First-principles data

Formula; Case; Theory; Remark; Thermodynamic threshold (T = 0 K) [eV]
the gas-phase dissociative electron attachment e⁻ + TaH2F → TaH2 + F⁻; -; CCSD(T)//ωB97X-D3(BJ); "not checked against measurements; a ground state's spin is unsure"; 3.56
gas-phase dissociative electron attachment e⁻ + Me2SO2 → CH3SO2⁻ + CH3; parent molecule: dimethyl sulfone; CCSD(T)//ωB97X-D3(BJ); not checked against measurements; 0.54
gas-phase dissociative electron attachment e⁻ + AlMe(CF3) → Al(CF3) + CH3⁻; -; PBE0-D3(BJ)//ωB97X-D3(BJ); not checked against measurements; 2.03
electron-induced dipolar dissociation of gaseous GeBr3 into Br⁻ and GeBr2⁺; -; B2GP-PLYP-D3(BJ)//ωB97X-D3(BJ); not checked against measurements; 7.84
electron-impact ion-pair formation from gas-phase AlCl3(PH3) producing AlCl3⁻ and PH3⁺; -; B2GP-PLYP-D3(BJ)//ωB97X-D3(BJ); not checked against measurements; 9.21
process SiHF2Br(g) + e⁻ → SiHFBr(g) + F⁺(g) + 2e⁻; -; PBE0-D3(BJ)//ωB97X-D3(BJ); not checked against measurements; 23.91
gas-phase ion-pair formation e⁻ + Pt(CO)2(NCMe) → Pt(CO)(NCMe)⁻ + CO⁺ + e⁻; NCMe: acetonitrile; B2GP-PLYP-D3(BJ)//ωB97X-D3(BJ); not checked against measurements; 14.26
the gas-phase ion-pair formation e⁻ + Nb(O)Me3 → Nb(O)Me2⁺ + CH3⁻ + e⁻; -; PBE0-D3(BJ)//ωB97X-D3(BJ); not checked against measurements; 10.44
gas-phase dissociative electron attachment e⁻ + SnH2(NMe3) → SnH(NMe3) + H⁻; -; CCSD(T)//ωB97X-D3(BJ); not checked against measurements; 2.06
the gas-phase dissociative electron attachment e⁻ + CaBr2 → CaBr + Br⁻; -; r2SCAN-D4//ωB97X-D3(BJ); not checked against measurements; 1.10
gas-phase ion-pair formation e⁻ + SiBr(OMe) → Si(OMe)⁺ + Br⁻ + e⁻; -; B2GP-PLYP-D3(BJ)//ωB97X-D3(BJ); not checked against measurements; 6.83
the gas-phase ion-pair formation e⁻ + SnCl(NMe2)2 → Sn(NMe2)2⁺ + Cl⁻ + e⁻; -; PBE0-D3(BJ)//ωB97X-D3(BJ); not checked against measurements; 5.84